Simulation summary

DFT (PBEsol) gives InGa4As5 (space group I-4m2) a lowest optical phonon at the zone centre (negative if imaginary) of 45.74 cm⁻¹.
DFT (PBE) predicts that Fe2CoPt (space group Amm2) (+3% uniaxial strain along [001]) has a density of states within about 0.4 eV of the Fermi level of 0.982 states/eV per atom, a spin polarisation near the Fermi level of -56.65 %, a largest spin moment on one atom of 2.880 μB, an energy relative to the unstrained cell of 1.794 meV/atom and a uniaxial stress, positive in tension of 1.371 GPa.
LAK predicts that MgGeNP (space group P3m1) (-1% uniaxial strain along [11-20]) has a calculated smallest direct gap of 2.660 eV.
rigid-ion Morse (force field) gives Zn2SnSiO6 (space group R3) (+1.6% biaxial strain in the (0001) plane) an energy relative to the unstrained cell of 6.741 meV/atom and a mean in-plane stress, positive in tension of 6.465 GPa.
DFT (PBE) gives Nb3AlN4 (space group P-6m2) a density of 7.142 g/cm³, a mean distance to the nearest neighbour of 2.190 Å, a lattice constant a of 2.943 Å, a lattice constant c of 11.22 Å and a mean distance from the Al site to its 6 nearest neighbours of 2.128 Å.
WC+SOC gives rock-salt AgCl (+2.4% biaxial strain in the (111) plane) (remark: doubtful) a hole mass (harmonic mean over directions) of 0.667 m_e.
PET-OMat-S (machine-learned potential) predicts that AgAuSn8 (space group C222) has a shear modulus (Hill average) of 7.98 GPa, a Young's modulus (Hill average) of 22.72 GPa, a Poisson's ratio (Hill average) of 0.423, a longitudinal speed of sound in a polycrystal of 2.760 km/s, a transverse speed of sound in a polycrystal of 1.008 km/s and an elastic Debye temperature of 114.3 K.
PBE+U gives cubic perovskite SnTiO3 a calculated smallest direct gap of 1.541 eV.